First-principles data

crystal  space group  method  absolute value of the nuclear quadrupole coupling constant of germanium [MHz]  highest NQR transition frequency for Ge [MHz]
KGeBr₃  P2₁/m, #11  r2SCAN+rVV10  39.8  6.64